| formula | symmetry | system | functional | remark | result |
|---|---|---|---|---|---|
| NaInSi2O6 | C2/c | (001) surface, thickness t = 5.1 Å | SevenNet-0+D3(BJ) (machine-learned potential) | - | surface energy 1.37 J/m² |
| Ag3CuI4 | I-42m | neutral Cu vacancy (V(Cu)), 32-atom cell, chemical potentials of the pure elements | PET-OMAD-S (machine-learned potential) | - | defect formation energy -0.12 eV |
| NaZnSO4F | C2/c | neutral Na vacancy (V(Na)), 32-atom host supercell | DFT-r2SCAN | - | net spin moment of the cell 1 μB; largest spin moment on one atom 0.058 μB |
| TiCoAl | Cmcm | neutral Ti vacancy (V(Ti)), 36-atom host supercell | DFT-r2SCAN | - | mean outward shift of the defect site's first shell of neighbours -0.013 Å; largest shift of a host atom 0.071 Å |
| BaNbP2O8 | P-3m1 | - | DFT-PBEsol | - | density of states within about 0.4 eV of the Fermi level 0.371 states/eV per atom |
| HgMnO3 | R-3 | neutral O vacancy (V(O)), 40-atom cell, chemical potentials of the pure elements | DFT-PBEsol | - | defect formation energy 1.96 eV |
| Ta2W2S3Se5 | P3m1 | neutral S-on-W antisite (site 2 of 2), 36-atom cell | MVS | - | density of states within about 0.4 eV of the Fermi level 0.369 states/eV per atom |
| Rb3TiCl6 | R-3 | - | PBEsol+DMFT | - | largest lasting moment of a d shell in the paramagnet 1.006 μB; largest instantaneous moment of a d shell 1.381 μB |
| La2AgAuGa4 | Amm2 | - | DFT-HSE06 | - | longitudinal speed of sound in a polycrystal 4.027 km/s; transverse speed of sound in a polycrystal 2.318 km/s; elastic Debye temperature 276.6 K |
| Mn2FeSi | I4/mmm | Al-for-Si substitution (Al(Si)), 1 out of 8 | SOGGA | doubtful: it includes the strain energy of another functional's geometry | substitution energy 1.08 eV |
| Zr2AuAl2 | P4/mbm | (100) surface, thickness t = 19.7 Å | DFT-PBEsol | - | surface energy 1.99 J/m² |
| MgZn2S3 | Cmc21 | (100) surface, thickness t = 5.8 Å | PBEsol+U | - | ionization potential 6.64 eV |
| Sc3NiGa2Al3 | P31m | Cu-for-Ga substitution (Cu(Ga)), 1 out of 6 | BLYP | doubtful: it includes the strain energy of another functional's geometry | substitution energy 0.41 eV |
| Mg2MoWSe8 | P2 | - | DFT-HSE06 | doubtful: it includes the strain energy of another functional's geometry | energy of formation -0.45 eV per atom |
| HfTiN2 | P-3m1 | - | DFT-r2SCAN | - | energy of formation -1.96 eV per atom |
| Rb2GeCl4Br2 | I4/mmm | Se-for-Cl substitution (Se(Cl)), 1 out of 16 | vdW-DF2 | doubtful: it includes the strain energy of another functional's geometry | substitution energy 2.34 eV |